Calculated properties

We ran r2SCAN+rVV10 on RbSnS4 [P2_1/c] and found that its Pugh ratio (K/G) is 1.89, its P-wave velocity VP is 3.42 km s⁻¹, its vt is 1.90 km s⁻¹, its average speed of sound is 2.12 km s⁻¹, its Debye temperature is 208 K and its minimum lattice thermal conductivity κ_min is 0.44 W m-1 K-1.

When YbPd2Al3 [P6/mmm] is calculated with r2SCAN (remark: metallic, and in good metals electrons carry most of the heat), the Pugh ratio (K/G) is 1.97, the P-wave velocity VP is 5.07 km s⁻¹, the vt is 2.79 km s⁻¹, the average speed of sound is 3.11 km s⁻¹, the Debye temperature is 356 K and the minimum lattice thermal conductivity κ_min is 0.88 W m-1 K-1.

When Ag2SnF6 [P2_1/c] is calculated with r2SCAN, the Pugh ratio (K/G) is 3.36, the P-wave velocity VP is 2.29 km s⁻¹, the vt is 1.06 km s⁻¹, the average speed of sound is 1.19 km s⁻¹, the Debye temperature is 139 K and the minimum lattice thermal conductivity κ_min is 0.38 W m-1 K-1.

We ran r2SCAN on Sc2Au4ZnSn [R-3m] (remark: metallic, and in good metals electrons carry most of the heat) and found that its Pugh ratio (K/G) is 5.71, its P-wave velocity VP is 3.43 km s⁻¹, its vt is 1.29 km s⁻¹, its average speed of sound is 1.47 km s⁻¹, its Debye temperature is 165 K and its minimum lattice thermal conductivity κ_min is 0.48 W m-1 K-1.

When Al2TiCl8 [C2/c] is calculated with r2SCAN+U+rVV10, the Pugh ratio (K/G) is 1.78, the P-wave velocity VP is 3.09 km s⁻¹, the vt is 1.75 km s⁻¹, the average speed of sound is 1.95 km s⁻¹, the Debye temperature is 197 K and the minimum lattice thermal conductivity κ_min is 0.42 W m-1 K-1.

When Sc2ZrAl2 [Cmcm] is calculated with r2SCAN (remark: metallic, and in good metals electrons carry most of the heat), the Pugh ratio (K/G) is 1.64, the P-wave velocity VP is 6.32 km s⁻¹, the vt is 3.66 km s⁻¹, the average speed of sound is 4.07 km s⁻¹, the Debye temperature is 444 K and the minimum lattice thermal conductivity κ_min is 1.0 W m-1 K-1.

We ran r2SCAN+rVV10 on Cs2GeSe4 [C2/m] and found that its Pugh ratio (K/G) is 2.08, its P-wave velocity VP is 2.48 km s⁻¹, its vt is 1.34 km s⁻¹, its average speed of sound is 1.50 km s⁻¹, its Debye temperature is 136 K and its minimum lattice thermal conductivity κ_min is 0.27 W m-1 K-1.

When MnCo [Imma] is calculated with r2SCAN (remark: metallic, and in good metals electrons carry most of the heat), the Pugh ratio (K/G) is 1.65, the P-wave velocity VP is 5.74 km s⁻¹, the vt is 3.32 km s⁻¹, the average speed of sound is 3.69 km s⁻¹, the Debye temperature is 474 K and the minimum lattice thermal conductivity κ_min is 1.3 W m-1 K-1.